Simulation summary

crystal & symmetry & functional & remark & energy relative to the Fmmm order [meV/atom] \\
\hline
Au6ZnGa & Pmmm & PET-OMat-S (machine-learned potential) & doubtful: it relaxed to a cell whose proportions differ from the given one's by over 8% & -0.267 \\
PbIn$_3$Ru$_2$ & No. 53 & OFR2 & doubtful: it includes the strain energy of another functional's geometry & 1.594 \\